First-principles data

Al3PtRu2 (space group P4/mmm) was studied in WC, where its density of states N(E) averaged over approximately EF ± 0.2 eV equals 0.483 states/eV per atom. Within mBEEF, ZnHgYLa (space group F-43m) is found to have a density of states N(E) averaged over approximately EF ± 0.2 eV of 1.029 states/eV per atom and a mean magnitude of the group velocity on the Fermi surface of 2.757 10⁵ m/s. Within rVV10, RhPd2In3 (space group P4/mmm) is found to have a density of states N(E) averaged over approximately EF ± 0.2 eV of 0.522 states/eV per atom. RhRu7 (space group P-6m2) was studied in r²SCAN+SOC, where its density of states N(E) averaged over approximately EF ± 0.2 eV equals 0.797 states/eV per atom. GaTi6C (space group R-3) was studied in rev-vdW-DF2, where its density of states N(E) averaged over approximately EF ± 0.2 eV equals 1.053 states/eV per atom. Within DFT-LDA, Al4Co (space group I4/mmm) is found to have a density of states N(E) averaged over approximately EF ± 0.2 eV of 0.427 states/eV per atom. Mg2YAu2 (space group I4/mmm) was studied in DFT-LDA, where its density of states N(E) averaged over approximately EF ± 0.2 eV equals 0.495 states/eV per atom, its elastic constant C11 equals 91.01 GPa, its elastic constant C12 equals 97.72 GPa, its elastic constant C13 equals 77.35 GPa, its elastic constant C33 equals 170.7 GPa and its elastic constant C44 equals 30.78 GPa. IrBa (space group R-3m) was studied in DFT-LDA, where its density of states N(E) averaged over approximately EF ± 0.2 eV equals 1.422 states/eV per atom, its mean magnitude of the group velocity on the Fermi surface equals 2.552 10⁵ m/s, its direction-averaged Drude plasma frequency equals 3.071 eV, its in-plane Drude plasma frequency equals 3.417 eV, its (ρλ)_avg over directions equals 18.03 10⁻¹⁶ Ω m² and its basal-plane ρλ equals 13.43 10⁻¹⁶ Ω m². PdCu2Ir2 (space group R-3m) was studied in r²SCAN, where its density of states N(E) averaged over approximately EF ± 0.2 eV equals 0.727 states/eV per atom. HgPtTi (space group P4/nmm) (applied [100]–[001] shear of +1.2%) was studied in LDA (VWN), where its density of states N(E) averaged over approximately EF ± 0.2 eV equals 0.933 states/eV per atom. Within rSCAN, Ni2RhNb (space group P4/mmm) is found to have a density of states N(E) averaged over approximately EF ± 0.2 eV of 0.462 states/eV per atom and a mean magnitude of the group velocity on the Fermi surface of 2.527 10⁵ m/s. Within rSCAN, Al3PdSc3Si2 (space group P-62m) is found to have a density of states N(E) averaged over approximately EF ± 0.2 eV of 0.385 states/eV per atom. Within r²SCAN, HfZrCN (space group P-6m2) is found to have a density of states N(E) averaged over approximately EF ± 0.2 eV of 0.237 states/eV per atom. Within r²SCAN+rVV10, CoSi (space group Immm) (+1.12% shear strain between [010] and [001]) is found to have a density of states N(E) averaged over approximately EF ± 0.2 eV of 0.518 states/eV per atom, a mean magnitude of the group velocity on the Fermi surface of 3.055 10⁵ m/s, a strain energy per atom of 0.653 meV/atom and a stress in shear of 1.639 GPa. Within r²SCAN, MgZr2ScN (space group P4/mmm) (biaxially strained by +1.6% in the (001) plane) is found to have a density of states N(E) averaged over approximately EF ± 0.2 eV of 0.465 states/eV per atom, a strain energy per atom of 7.970 meV/atom and a mean in-plane normal stress in the tension-positive convention of 4.162 GPa. Within HSE, SnSc3Te2 (space group Immm) is found to have a density of states N(E) averaged over approximately EF ± 0.2 eV of 0.306 states/eV per atom, a Voigt–Reuss–Hill shear modulus of 39.80 GPa, a Hill Young's modulus EH of 99.63 GPa, a polycrystalline Poisson's ratio ν (Hill average) of 0.252, a polycrystalline longitudinal elastic wave velocity vl of 4.644 km s⁻¹ and a transverse wave speed cT in a polycrystalline solid of 2.675 km s⁻¹.